Computed values

1. amorphous LaAlO3, reaction Al-O + H2O → Al-OH + H-O of one molecule with one Al-O bond, at one 1.75 Å bond picked as typical, with the attacked Al bonded to 4 O, and the leaving O to 2 Al and 2 La at angles of 85°, 121° and 126° to the bond, at the transition state: r2SCAN+rVV10 (remark: a learned potential made the glass; other bonds change too) QTAIM charge of the attacked Al center 2.50 e, Bader charge of the leaving oxygen -1.50 e, Bader charge of the molecule-derived O -1.43 e, partial charge (Bader) on the transferred H 0.63 e
2. amorphous Zr2Al2O7, reaction Al-O + H2 → Al-H + H-O of one molecule with one Al-O bond, at one 1.81 Å bond picked for a low product, with the attacked Al bonded to 5 O, and the leaving O to 2 Al and 1 Zr at angles of 104° and 136° to the bond, with the molecule beside it, before it reacts: r2SCAN+rVV10 (remark: a learned potential made the glass) QTAIM charge of the attacked Al center 2.50 e, Bader charge of the leaving oxygen -1.55 e, net Bader charge on the reacting molecule's attacking H 0.08 e, partial charge (Bader) on the transferred H -0.15 e
3. amorphous Al2SiO5, reaction Al-O + HBr → Al-Br + H-O of one molecule with one Al-O bond, at one 1.81 Å bond picked as typical, with the attacked Al bonded to 4 O, and the leaving O to 3 Al at angles of 110° and 115° to the bond, with the molecule beside it, before it reacts: r2SCAN+rVV10 (remark: a learned potential made the glass) QTAIM charge of the attacked Al center 2.50 e, Bader charge of the leaving oxygen -1.66 e, Bader charge of the molecule-derived Br -0.08 e, partial charge (Bader) on the transferred H 0.10 e
4. non-crystalline Al3O3N, reaction Al-O + H2 → Al-H + H-O of one molecule with one Al-O bond, at one 1.78 Å bond picked for a low product, with the attacked Al bonded to 4 O and 1 N, and the leaving O to 3 Al at angles of 131° and 134° to the bond, with the molecule beside it, before it reacts: r2SCAN+rVV10 (remark: a learned potential made the glass) QTAIM charge of the attacked Al center 2.49 e, Bader charge of the leaving oxygen -1.65 e, net Bader charge on the reacting molecule's attacking H -0.05 e, partial charge (Bader) on the transferred H -0.01 e